amorphous multicomponent oxide with In, Ga and Zn cations in a mole ratio of 3:2:1, In atom (bonded to 5 O and 1 H; to 6 O without the defect; 2.02 Å from the defect) at an O vacancy holding one H (charge +1; as H on metal; the missing O was bonded to 1 In, 2 Ga and 1 Zn; nearest metals Ga at 1.9 Å, In at 2.4 Å, Zn at 2.5 Å, Ga at 2.6 Å and Ga at 3.5 Å) by r²SCAN (remark: not checked against measurements; a learned potential made the glass; without the cell's charged background, about 0.2 eV higher per unit of positive charge; with the core hole its sign may differ) → initial-state indium 1s core-electron binding energy minus its mean value in the film without defects 0.36 eV, initial-state chemical shift of the In 1s XPS binding energy from the same atom's defect-free value 0.27 eV